Se vacancy near the interface of amorphous HfO2 on monolayer WSe2, 1.6 Å into the monolayer WSe2 from interface 2, at a site bonded to 3 W / r²SCAN+rVV10 (remark: one site in one model; shallow levels aren't counted) / stable charge q (EF at the ML WSe₂ VBM): 0.00 e / lowest-energy charge state when the Fermi level is at the conduction band edge of the WSe₂ monolayer: -1 e